Computed values

crystal & space group & case & functional & remark & result \\
\hline
LiScRhAs & No. 216 & - & GGA-PBEsol & - & electron effective mass m* 1.63 m_e \\
In$_3$Ga$_2$P$_2$Bi$_3$ & No. 5 & - & PET-MAD-S 1.6 (machine-learned potential) & - & E$_f$ -0.15 eV atom⁻¹ \\
TaRu$_2$Cu & No. 225 & - & BEEF-vdW & - & bulk modulus K 222 GPa \\
Sn$_2$GeSi$_9$ & No. 156 & - & DFT-LDA & - & density of states within about 0.4 eV of the Fermi energy 0.111 states/eV per atom \\
Be2HgZn3O6 & P3m1 & - & MACE-MPA-0 (machine-learned potential) & - & average volume per atom 11.3 A^3/atom \\
NaAg$_3$Li$_2$Sb$_2$ & No. 156 & - & r2SCAN+D3(BJ) & doubtful: the cell and its end members may not have kept one structure & mixing energy relative to Na$_2$LiSb and Ag$_2$LiSb in the P63/mmc structure -2.415 meV per atom \\
Ba$_2$LaTaO$_6$ & No. 12 & - & DFT-LDA & doubtful: it includes the strain energy of another functional's geometry & E$_f$ -3.42 eV atom⁻¹ \\
TaFePtPd & No. 119 & +2% biaxial strain in the (001) plane, other dimensions held & EAM (force field) & doubtful: it relaxed to a cell whose proportions differ from the given one's by over 8%; without LO-TO splitting & maximum zone-center phonon frequency (no LO-TO splitting) 202 1/cm \\
Mo$_3$Se$_4$TeS & No. 8 & - & r2SCAN+rVV10 & - & average volume per atom 21.6 A^3/atom \\
Zr2PdBi3 & P-4m2 & - & MS-PBEl & - & E$_f$ -0.39 eV atom⁻¹ \\
RuPtCuAl & Pmmm & - & r²SCAN & - & density of states within about 0.2 eV of the Fermi energy 0.742 states/eV per atom; mean Fermi speed 3.197 10⁵ m/s \\
Zr2CuPdAl2 & C2/m & - & GGA-PBEsol & - & average volume per atom 16.3 A^3/atom \\